Computed values

Formula & Symmetry & System & Method & Average outward displacement of the defect's nearest neighbors [Å] & Largest displacement of a host atom [Å] \\
\hline
Al6 Cu3 Ru1 & P3m1 & neutral vacant copper site (site 3 of 3), 40 atoms per supercell & r²SCAN & -0.026 & 0.158 \\
Ba1 Na2 Se4 Si1 & I-42m & neutral selenium antisite on the sodium site, 32 atoms per supercell & r²SCAN & 0.104 & 0.827 \\
Au5 Ca4 In1 & P4/mmm & neutral vacant indium site, 40 atoms per supercell & r²SCAN & -0.018 & 0.200 \\
InGa2AlAs4 & C2/m & neutral As-on-Ga antisite, 32-atom cell & r²SCAN & 0.053 & 0.264 \\
lanthanum aluminum germanide & P-6m2 & neutral vacant lanthanum site, 24 atoms per supercell & GGA-PBEsol & -0.142 & 0.466 \\
TaPdZn2 & P4/mmm & neutral Pd vacancy, 32-atom cell & r²SCAN & -0.068 & 0.108 \\
Ge1 Hf2 O8 Ti1 & P2/m & neutral vacant oxygen site (next to 1 Hf and 2 Ti), 24 atoms per supercell & r²SCAN & 0.145 & 0.160 \\
As1 P1 Ru1 & P2/m & neutral vacant arsenic site, 24 atoms per supercell & r²SCAN & 0.104 & 0.164 \\